* gaseous MgO, name: magnesium monoxide: r²SCAN-D4//ωB97X-D3(BJ) (remark: not checked against measurements; not a one-electron transition, so may not be a spectrum's first strong band) vertical electron affinity 1.76 eV
* gaseous FeF2(CO)4, name: tetracarbonyldifluoroiron: B2GP-PLYP-D3(BJ)//ωB97X-D3(BJ) (remark: not checked against measurements; a ground state's spin is unsure; spin-contaminated) vertical electron affinity 1.31 eV, adiabatic electron affinity (the anion is rearranged) 2.69 eV
* gaseous Ta(NEt)I3, name: (ethylimido)triiodotantalum: r²SCAN-D4//ωB97X-D3(BJ) (remark: not checked against measurements; probably a little low, as the bonds to iodine come out too short) vertical electron affinity 1.25 eV, anion vertical detachment energy 1.76 eV
* gaseous AsOI, name: iodooxoarsenic: r²SCAN-D4//ωB97X-D3(BJ) (remark: not checked against measurements; probably a little low, as the bonds to iodine come out too short) vertical electron affinity 1.69 eV, anion vertical detachment energy 2.10 eV
* gaseous Ru(C2H4), name: (ethylene)ruthenium: ωB97M-V//ωB97X-D3(BJ) (remark: not checked against measurements; spin-contaminated) vertical electron affinity 0.36 eV, adiabatic electron affinity 0.38 eV, anion vertical detachment energy 0.37 eV
* gaseous NiBr(NH2), name: amidobromonickel: B2GP-PLYP-D3(BJ)//ωB97X-D3(BJ) (remark: not checked against measurements) vertical electron affinity 2.61 eV, adiabatic electron affinity 2.65 eV, anion vertical detachment energy 2.70 eV
* gaseous IrOI, name: iodooxoiridium: r²SCAN-D4//ωB97X-D3(BJ) (remark: not checked against measurements; a ground state's spin is unsure; probably a little low, as the bonds to iodine come out too short) vertical electron affinity 2.39 eV, anion vertical detachment energy 2.61 eV
* gaseous H2CS, name: thioformaldehyde: ωB97M-V//ωB97X-D3(BJ) (remark: not checked against measurements) vertical electron affinity 0.26 eV, adiabatic electron affinity 0.52 eV, anion vertical detachment energy 0.66 eV
* gaseous AlI, name: aluminium monoiodide: ωB97M-V//ωB97X-D3(BJ) (remark: not checked against measurements) vertical electron affinity 0.18 eV, adiabatic electron affinity 0.35 eV, anion vertical detachment energy 0.38 eV
* gaseous SeI4, name: selenium tetraiodide: ωB97M-V//ωB97X-D3(BJ) (remark: not checked against measurements; probably a little low, as the bonds to iodine come out too short) vertical electron affinity 2.82 eV, anion vertical detachment energy (the anion is rearranged) 3.93 eV
* gaseous ZnI2, name: zinc diiodide: CCSD(T)//ωB97X-D3(BJ) (remark: not checked against measurements; probably a little low, as the bonds to iodine come out too short) vertical electron affinity 0.40 eV, anion vertical detachment energy 2.27 eV
* gaseous LaI2, name: lanthanum diiodide: PBE0-D3(BJ)//ωB97X-D3(BJ) (remark: not checked against measurements; probably a little low, as the bonds to iodine come out too short) vertical electron affinity 1.25 eV, anion vertical detachment energy 1.55 eV